{"formula": "sinoite (disilicon dinitride oxide)", "case": "substitutional Mn on the Si site, charge 0, spin 3/2, about C1 symmetry", "xc": "PBEsol on HSE06 geometries", "total manganese spin population [electrons]": 2.56, "total nitrogen spin population [electrons]": 0.22, "total oxygen spin population [electrons]": 0.12, "total silicon spin population [electrons]": 0.10}